Relaxed structures from a DFT study of SiH2I adsorbed on Si-terminated NiSi2(111) precovered with 5.2 CH2CHCH2 per nm²

They can include metastable forms and reference structures, such as a clean host or a free molecule. Learned potentials proposed many of the starting structures, and made any amorphous part.

A slab (C18H32INi36Si73), relaxed in rev-vdW-DF2 with the first 54 atoms held:
160
Lattice="11.5344 0 0 -5.7672 9.9891 0 0 0 30" pbc="T T F"
Si 0 2.22 6
Si 3.845 2.22 6
Si 7.69 2.22 6
Si -1.922 5.55 6
Si 1.922 5.55 6
Si 5.767 5.55 6
Si -3.845 8.879 6
Si 0 8.879 6
Si 3.845 8.879 6
Ni 1.922 1.11 6.785
Ni 5.767 1.11 6.785
Ni 9.612 1.11 6.785
Ni 0 4.44 6.785
Ni 3.845 4.44 6.785
Ni 7.69 4.44 6.785
Ni -1.922 7.769 6.785
Ni 1.922 7.769 6.785
Ni 5.767 7.769 6.785
Si 0 0 7.57
Si 3.845 0 7.57
Si 7.69 0 7.57
Si -1.922 3.33 7.57
Si 1.922 3.33 7.57
Si 5.767 3.33 7.57
Si -3.845 6.659 7.57
Si 0 6.659 7.57
Si 3.845 6.659 7.57
Si 1.922 1.11 9.139
Si 5.767 1.11 9.139
Si 9.612 1.11 9.139
Si 0 4.44 9.139
Si 3.845 4.44 9.139
Si 7.69 4.44 9.139
Si -1.922 7.769 9.139
Si 1.922 7.769 9.139
Si 5.767 7.769 9.139
Ni 0 0 9.924
Ni 3.845 0 9.924
Ni 7.69 0 9.924
Ni -1.922 3.33 9.924
Ni 1.922 3.33 9.924
Ni 5.767 3.33 9.924
Ni -3.845 6.659 9.924
Ni 0 6.659 9.924
Ni 3.845 6.659 9.924
Si 0 2.22 10.709
Si 3.845 2.22 10.709
Si 7.69 2.22 10.709
Si -1.922 5.55 10.709
Si 1.922 5.55 10.709
Si 5.767 5.55 10.709
Si -3.845 8.879 10.709
Si 0 8.879 10.709
Si 3.845 8.879 10.709
Si -1.907 3.303 12.283
Si 1.96 3.304 12.282
Si 5.802 3.35 12.296
Si 0.022 6.648 12.286
Si -3.817 6.661 12.29
Si 3.874 6.654 12.29
Si -5.731 9.951 12.293
Si -1.88 9.984 12.298
Si 1.947 9.975 12.298
Ni 0.028 2.179 13.022
Ni 3.891 2.229 13.033
Ni 7.711 2.214 13.039
Ni -1.908 5.524 13.024
Ni 1.948 5.522 13.008
Ni 3.878 8.863 13.037
Ni 5.801 5.589 13.058
Ni -3.795 8.869 13.055
Ni 0.032 8.852 13.052
Si 0.02 4.412 13.721
Si 1.973 1.102 13.804
Si 5.794 1.088 13.792
Si 9.629 1.076 13.799
Si 3.893 4.446 13.821
Si 7.686 4.437 13.818
Si -1.887 7.735 13.831
Si 1.97 7.745 13.812
Si 5.8 7.797 13.913
Si 0.062 2.146 15.426
Si -1.885 5.455 15.437
Si 1.943 5.479 15.384
Si 3.937 2.241 15.485
Si 7.688 2.183 15.487
Si 5.781 5.645 15.536
Si 0.082 8.794 15.525
Si 3.901 8.823 15.542
Si -3.702 8.88 15.496
Ni 5.801 1.03 16.031
Ni 9.617 1.093 16.036
Ni 0.034 4.353 15.952
Ni 2.03 1.12 16.057
Ni 7.682 4.4 16.07
Ni 3.899 4.479 16.081
Ni -1.839 7.647 16.092
Ni 2.003 7.658 16.06
Ni 5.907 7.915 16.221
Si -1.873 3.279 16.832
Si 1.97 3.332 16.874
Si 5.766 3.303 16.94
Si 0.09 6.532 16.903
Si -3.769 6.584 16.909
Si -1.849 9.9 16.936
Si 1.984 9.917 16.915
Si 0.066 0.15 16.969
Si 3.24 6.192 17.54
C 5.805 7.608 18.275
H -0.471 1.783 18.632
H 4.419 2.313 18.591
C 6.921 6.645 18.62
C 1.819 3.9 18.696
C 0.586 6.17 18.724
C 4.398 7.234 18.675
H -3.32 9.453 18.743
C -0.264 0.712 18.808
C 5.378 2.827 18.788
C 1.934 5.435 18.808
H 3.818 8.159 18.838
H 6.072 8.55 18.753
C -2.246 9.7 18.822
C 1.642 9.677 18.806
H 0.547 9.824 18.837
H -2.273 5.538 18.862
H 6.565 5.634 18.862
Si 9.108 4.058 18.966
H 1.795 8.61 19.022
H 10.305 0.257 19.075
H 6.089 2.056 19.114
H 0.87 3.541 19.128
H -0.202 5.611 19.249
H 0.651 7.144 19.231
H 3.574 0.695 19.313
H 2.627 3.416 19.269
H 7.713 3.713 19.318
H -1.653 7.637 19.272
H -3.98 6.997 19.452
H 4.469 4.649 19.617
H 8.161 1.579 19.694
H 4.416 6.713 19.655
C -1.593 8.661 19.656
H 2.357 5.657 19.808
C 8.052 0.503 19.871
C 0.698 0.587 19.936
H 1.525 1.303 19.938
C 5.166 3.841 19.853
C -1.004 8.883 20.838
C 8.472 0.004 21.04
H 5.545 8.992 21.018
C -5.171 9.713 20.955
C 5.726 3.811 21.069
I -1.27 3.593 21.168
H 2.617 8.926 21.265
H -0.92 9.89 21.257
H 6.426 3.023 21.361
H -0.58 8.065 21.423
H 8.925 0.643 21.799
H 5.509 4.58 21.812
H -4.437 9.703 21.763

A slab (C18H32INi36Si73), relaxed in rev-vdW-DF2 with the first 54 atoms held:
160
Lattice="11.5344 0 0 -5.7672 9.9891 0 0 0 30" pbc="T T F"
Si 0 2.22 6
Si 3.845 2.22 6
Si 7.69 2.22 6
Si -1.922 5.55 6
Si 1.922 5.55 6
Si 5.767 5.55 6
Si -3.845 8.879 6
Si 0 8.879 6
Si 3.845 8.879 6
Ni 1.922 1.11 6.785
Ni 5.767 1.11 6.785
Ni 9.612 1.11 6.785
Ni 0 4.44 6.785
Ni 3.845 4.44 6.785
Ni 7.69 4.44 6.785
Ni -1.922 7.769 6.785
Ni 1.922 7.769 6.785
Ni 5.767 7.769 6.785
Si 0 0 7.57
Si 3.845 0 7.57
Si 7.69 0 7.57
Si -1.922 3.33 7.57
Si 1.922 3.33 7.57
Si 5.767 3.33 7.57
Si -3.845 6.659 7.57
Si 0 6.659 7.57
Si 3.845 6.659 7.57
Si 1.922 1.11 9.139
Si 5.767 1.11 9.139
Si 9.612 1.11 9.139
Si 0 4.44 9.139
Si 3.845 4.44 9.139
Si 7.69 4.44 9.139
Si -1.922 7.769 9.139
Si 1.922 7.769 9.139
Si 5.767 7.769 9.139
Ni 0 0 9.924
Ni 3.845 0 9.924
Ni 7.69 0 9.924
Ni -1.922 3.33 9.924
Ni 1.922 3.33 9.924
Ni 5.767 3.33 9.924
Ni -3.845 6.659 9.924
Ni 0 6.659 9.924
Ni 3.845 6.659 9.924
Si 0 2.22 10.709
Si 3.845 2.22 10.709
Si 7.69 2.22 10.709
Si -1.922 5.55 10.709
Si 1.922 5.55 10.709
Si 5.767 5.55 10.709
Si -3.845 8.879 10.709
Si 0 8.879 10.709
Si 3.845 8.879 10.709
Si -1.907 3.307 12.283
Si 1.963 3.309 12.281
Si 5.805 3.345 12.295
Si -3.826 6.655 12.291
Si 0.013 6.656 12.286
Si 3.872 6.659 12.291
Si -5.732 9.949 12.294
Si -1.88 9.975 12.297
Si 1.95 9.982 12.303
Ni 0.034 2.182 13.017
Ni 3.893 2.216 13.024
Ni -1.921 5.527 13.032
Ni 1.938 5.538 12.998
Ni 3.878 8.863 13.041
Ni 7.715 2.226 13.051
Ni 5.795 5.579 13.052
Ni -3.801 8.861 13.054
Ni 0.037 8.859 13.056
Si 0.015 4.416 13.702
Si 1.976 1.095 13.794
Si 5.803 1.095 13.802
Si 9.633 1.08 13.786
Si 3.881 4.441 13.785
Si -1.886 7.742 13.82
Si 1.972 7.753 13.846
Si 7.675 4.444 13.865
Si 5.798 7.784 13.912
Si 0.084 2.14 15.42
Si 1.932 5.492 15.362
Si 3.952 2.218 15.484
Si 7.716 2.211 15.513
Si -1.89 5.47 15.45
Si 5.763 5.621 15.543
Si 0.099 8.823 15.526
Si -3.712 8.852 15.506
Si 3.91 8.818 15.559
Ni 0.031 4.354 15.927
Ni 2.048 1.094 16.043
Ni 5.838 1.06 16.043
Ni 9.647 1.092 16.018
Ni 3.853 4.444 16.024
Ni 7.68 4.432 16.134
Ni -1.819 7.668 16.075
Ni 2.005 7.675 16.112
Ni 5.889 7.869 16.218
Si -1.851 3.289 16.838
Si 1.955 3.31 16.838
Si 0.093 0.123 16.945
Si 0.074 6.536 16.882
Si -3.75 6.616 16.946
Si -1.814 9.918 16.922
Si 2.014 9.918 16.931
Si 5.745 3.342 16.979
Si 3.137 6.164 17.527
C 5.717 7.49 18.261
H -0.407 1.751 18.611
C 4.658 6.487 18.613
C 1.78 3.849 18.662
H 5.098 5.482 18.679
C 0.493 6.097 18.699
C 7.114 7.067 18.68
H 5.444 8.441 18.717
C -0.215 0.678 18.788
H 4.356 2.455 18.752
C 5.369 2.875 18.837
C 1.849 5.381 18.788
H -3.17 9.655 18.843
C -2.074 9.777 18.827
C 7.591 0.029 18.851
H 6.042 2.014 18.979
H 0.727 9.927 18.959
H 10.357 0.233 19.083
H 0.857 3.447 19.108
Si 9.142 3.82 19.057
H -2.53 5.3 19.149
H -3.846 7.901 19.097
H 7.873 1.044 19.174
H 2.621 3.401 19.212
H -0.313 5.51 19.167
H 0.537 7.052 19.242
H -1.619 7.667 19.239
H 3.886 0.759 19.302
H 7.852 3.155 19.349
H 7.13 6.243 19.409
H 2.331 7.955 19.412
H 4.278 6.703 19.632
C -1.468 8.681 19.625
C 2.447 8.993 19.732
H 2.279 5.604 19.785
C 0.793 0.547 19.875
H 1.59 1.298 19.862
C 5.448 3.739 20.056
H 6.341 4.358 20.176
C -0.823 8.848 20.786
C 3.064 9.245 20.891
C -4.984 9.644 20.874
H 3.652 3.114 21.025
H 5.776 8.879 20.958
C 4.553 3.733 21.051
I -1.175 3.347 21.227
H -0.649 9.842 21.208
H 8.977 0.274 21.264
H -0.438 7.998 21.352
H 3.447 8.432 21.513
H -4.207 9.649 21.64
H 4.7 4.341 21.945

A slab (C18H32INi36Si73), relaxed in rev-vdW-DF2 with the first 54 atoms held:
160
Lattice="11.5344 0 0 -5.7672 9.9891 0 0 0 30" pbc="T T F"
Si 0 2.22 6
Si 3.845 2.22 6
Si 7.69 2.22 6
Si -1.922 5.55 6
Si 1.922 5.55 6
Si 5.767 5.55 6
Si -3.845 8.879 6
Si 0 8.879 6
Si 3.845 8.879 6
Ni 1.922 1.11 6.785
Ni 5.767 1.11 6.785
Ni 9.612 1.11 6.785
Ni 0 4.44 6.785
Ni 3.845 4.44 6.785
Ni 7.69 4.44 6.785
Ni -1.922 7.769 6.785
Ni 1.922 7.769 6.785
Ni 5.767 7.769 6.785
Si 0 0 7.57
Si 3.845 0 7.57
Si 7.69 0 7.57
Si -1.922 3.33 7.57
Si 1.922 3.33 7.57
Si 5.767 3.33 7.57
Si -3.845 6.659 7.57
Si 0 6.659 7.57
Si 3.845 6.659 7.57
Si 1.922 1.11 9.139
Si 5.767 1.11 9.139
Si 9.612 1.11 9.139
Si 0 4.44 9.139
Si 3.845 4.44 9.139
Si 7.69 4.44 9.139
Si -1.922 7.769 9.139
Si 1.922 7.769 9.139
Si 5.767 7.769 9.139
Ni 0 0 9.924
Ni 3.845 0 9.924
Ni 7.69 0 9.924
Ni -1.922 3.33 9.924
Ni 1.922 3.33 9.924
Ni 5.767 3.33 9.924
Ni -3.845 6.659 9.924
Ni 0 6.659 9.924
Ni 3.845 6.659 9.924
Si 0 2.22 10.709
Si 3.845 2.22 10.709
Si 7.69 2.22 10.709
Si -1.922 5.55 10.709
Si 1.922 5.55 10.709
Si 5.767 5.55 10.709
Si -3.845 8.879 10.709
Si 0 8.879 10.709
Si 3.845 8.879 10.709
Si -1.907 3.304 12.284
Si 1.959 3.305 12.283
Si 5.801 3.347 12.296
Si 0.023 6.648 12.286
Si -3.816 6.661 12.289
Si 3.875 6.654 12.29
Si -5.73 9.953 12.293
Si -1.88 9.985 12.297
Si 1.948 9.974 12.299
Ni 0.028 2.181 13.024
Ni 3.889 2.228 13.036
Ni 7.71 2.212 13.04
Ni -1.908 5.525 13.024
Ni 1.949 5.524 13.007
Ni 3.882 8.863 13.039
Ni 5.803 5.587 13.056
Ni -3.794 8.87 13.052
Ni 0.031 8.852 13.051
Si 0.021 4.413 13.723
Si 1.97 1.102 13.806
Si 5.792 1.087 13.795
Si 9.629 1.077 13.799
Si 3.893 4.446 13.823
Si 7.688 4.435 13.815
Si -1.887 7.736 13.832
Si 1.969 7.747 13.809
Si 5.803 7.794 13.909
Si 0.055 2.147 15.436
Si -1.885 5.453 15.437
Si 1.944 5.482 15.385
Si 3.927 2.24 15.49
Si 7.683 2.176 15.49
Si 5.787 5.636 15.529
Si 0.079 8.793 15.525
Si 3.906 8.823 15.543
Si -3.703 8.884 15.488
Ni 5.791 1.027 16.035
Ni 9.615 1.093 16.037
Ni 0.035 4.357 15.954
Ni 2.015 1.122 16.06
Ni 7.686 4.389 16.065
Ni 3.9 4.482 16.083
Ni -1.841 7.649 16.094
Ni 2.005 7.662 16.056
Ni 5.916 7.902 16.214
Si -1.865 3.274 16.837
Si 1.97 3.343 16.88
Si 5.764 3.298 16.94
Si 0.09 6.538 16.904
Si -3.761 6.572 16.902
Si -1.864 9.903 16.939
Si 1.977 9.917 16.914
Si 0.047 0.131 16.981
Si 3.25 6.212 17.537
C 5.839 7.573 18.257
H 4.407 2.322 18.591
C 6.932 6.59 18.611
H 0.042 1.792 18.735
C 1.83 3.926 18.702
C 0.592 6.19 18.725
C 4.424 7.25 18.668
H 6.147 8.514 18.711
H -3.373 9.458 18.731
C -0.276 0.74 18.825
C 5.372 2.826 18.789
H -2.259 5.533 18.848
C 1.945 5.461 18.809
H 6.559 5.58 18.824
H 3.872 8.197 18.81
C -2.304 9.727 18.818
C 1.659 9.664 18.807
H 0.559 9.767 18.847
H 10.158 0.751 18.869
Si 9.121 4.056 18.969
H 1.858 8.604 19.018
H 6.073 2.044 19.112
H 0.884 3.577 19.147
H 0.652 7.168 19.227
H 3.483 0.731 19.291
H 2.641 3.442 19.271
H 7.724 3.712 19.315
H -0.192 5.628 19.254
H -1.666 7.685 19.309
H -3.98 6.916 19.46
H 4.487 4.657 19.624
H 8.084 1.592 19.716
H 4.423 6.745 19.656
C -1.626 8.719 19.672
H 2.367 5.686 19.808
C 8.042 0.509 19.874
C 5.171 3.837 19.858
C 0.228 0.156 20.1
H 5.481 9.245 20.453
H 1.679 1.62 20.627
C -1.025 8.979 20.839
C 1.162 0.695 20.893
C 8.504 0.016 21.03
C 5.726 3.791 21.076
H 4.808 0.007 21.236
I -1.28 3.628 21.185
H 2.709 8.931 21.24
H 6.412 2.992 21.366
H -0.573 8.184 21.434
H 1.437 0.232 21.841
H 8.932 0.667 21.793
H 5.518 4.559 21.823

A slab (C18H30Ni36Si72), relaxed in rev-vdW-DF2 with the first 54 atoms held:
156
Lattice="11.5344 0 0 -5.7672 9.9891 0 0 0 30" pbc="T T F"
Si 0 2.22 6
Si 3.845 2.22 6
Si 7.69 2.22 6
Si -1.922 5.55 6
Si 1.922 5.55 6
Si 5.767 5.55 6
Si -3.845 8.879 6
Si 0 8.879 6
Si 3.845 8.879 6
Ni 1.922 1.11 6.785
Ni 5.767 1.11 6.785
Ni 9.612 1.11 6.785
Ni 0 4.44 6.785
Ni 3.845 4.44 6.785
Ni 7.69 4.44 6.785
Ni -1.922 7.769 6.785
Ni 1.922 7.769 6.785
Ni 5.767 7.769 6.785
Si 0 0 7.57
Si 3.845 0 7.57
Si 7.69 0 7.57
Si -1.922 3.33 7.57
Si 1.922 3.33 7.57
Si 5.767 3.33 7.57
Si -3.845 6.659 7.57
Si 0 6.659 7.57
Si 3.845 6.659 7.57
Si 1.922 1.11 9.139
Si 5.767 1.11 9.139
Si 9.612 1.11 9.139
Si 0 4.44 9.139
Si 3.845 4.44 9.139
Si 7.69 4.44 9.139
Si -1.922 7.769 9.139
Si 1.922 7.769 9.139
Si 5.767 7.769 9.139
Ni 0 0 9.924
Ni 3.845 0 9.924
Ni 7.69 0 9.924
Ni -1.922 3.33 9.924
Ni 1.922 3.33 9.924
Ni 5.767 3.33 9.924
Ni -3.845 6.659 9.924
Ni 0 6.659 9.924
Ni 3.845 6.659 9.924
Si 0 2.22 10.709
Si 3.845 2.22 10.709
Si 7.69 2.22 10.709
Si -1.922 5.55 10.709
Si 1.922 5.55 10.709
Si 5.767 5.55 10.709
Si -3.845 8.879 10.709
Si 0 8.879 10.709
Si 3.845 8.879 10.709
Si -1.907 3.305 12.275
Si 1.956 3.303 12.283
Si 5.8 3.348 12.295
Si 0.018 6.646 12.288
Si -3.821 6.66 12.289
Si 3.869 6.65 12.296
Si -5.73 9.951 12.291
Si -1.879 9.984 12.301
Si 1.953 9.974 12.299
Ni 0.026 2.18 13.015
Ni 3.891 2.225 13.038
Ni 7.712 2.214 13.029
Ni -1.913 5.523 13.015
Ni 1.937 5.519 13.017
Ni 3.883 8.86 13.048
Ni 5.797 5.584 13.062
Ni -3.793 8.871 13.058
Ni 0.035 8.854 13.054
Si 1.963 1.108 13.811
Si 5.802 1.093 13.798
Si 9.631 1.078 13.805
Si 0.012 4.407 13.751
Si 3.886 4.444 13.832
Si 7.684 4.436 13.831
Si -1.885 7.73 13.83
Si 1.972 7.744 13.825
Si 5.805 7.791 13.922
Si 0.035 2.167 15.416
Si -1.886 5.461 15.421
Si 1.939 5.479 15.4
Si 3.933 2.242 15.497
Si 7.699 2.182 15.465
Si 5.787 5.631 15.543
Si 0.096 8.799 15.531
Si -3.696 8.892 15.497
Si 3.923 8.816 15.563
Ni 5.806 1.035 16.038
Ni 9.62 1.092 16.041
Ni 0.023 4.363 15.99
Ni 2.017 1.137 16.06
Ni 7.69 4.391 16.085
Ni 3.891 4.475 16.097
Ni -1.827 7.661 16.09
Ni 2.016 7.66 16.083
Ni 5.935 7.891 16.234
Si -1.911 3.309 16.882
Si 1.955 3.34 16.906
Si 5.775 3.302 16.944
Si 0.089 6.544 16.911
Si -3.736 6.576 16.899
Si -1.848 9.916 16.929
Si 1.995 9.915 16.912
Si 0.072 0.15 16.956
Si 3.24 6.193 17.564
C 5.882 7.528 18.292
H -0.569 1.724 18.635
C 7.028 6.584 18.635
H 4.457 2.357 18.664
C 1.81 3.916 18.736
C 0.554 6.179 18.741
C 4.473 7.15 18.705
H -3.327 9.436 18.731
C -0.292 0.665 18.803
C 5.443 2.835 18.804
C 1.912 5.454 18.839
H 6.14 8.483 18.751
C -2.268 9.742 18.812
C 1.758 9.796 18.824
H 6.713 5.563 18.881
H 3.916 8.079 18.922
H 0.657 9.82 18.909
H 10.304 0.149 19.052
H 6.151 2.042 19.074
H 0.86 3.549 19.164
H -0.256 5.599 19.223
H 2.044 8.787 19.16
H 3.5 0.753 19.27
H 8.268 1.848 19.315
H 2.628 3.443 19.306
H 0.612 7.151 19.255
H -1.6 7.724 19.344
H -3.867 6.955 19.452
C 8.122 0.841 19.727
H 4.5 6.589 19.661
C -1.563 8.767 19.678
H 4.567 4.599 19.77
H 2.332 5.689 19.837
C 0.656 0.582 19.943
H 1.478 1.303 19.938
C 5.349 3.843 19.887
C -0.939 9.069 20.824
C 8.486 0.605 20.992
C 6.111 3.871 20.988
C -5.223 9.736 20.986
H 5.5 9.006 21.051
H 4.891 0.109 21.188
H 6.895 3.131 21.159
H -0.46 8.299 21.431
H 2.614 9.602 21.441
H 8.92 1.387 21.618
H 5.974 4.64 21.75
H -4.502 9.752 21.804
